Computed values

Task: estimate the r2SCAN+rVV10 result for K₂U₂ZrS₆ (C2/m).
Answer: mean Bader basin volume (K) 21.6 Å³, mean Bader basin volume (U) 20.7 Å³, mean Bader basin volume (Zr) 13.3 Å³ and mean Bader basin volume (S) 32.5 Å³

Task: estimate the r2SCAN+U result for Pu₂I₅ (C2/c).
Answer: computed whole band gap of the insulating spin 3.83 eV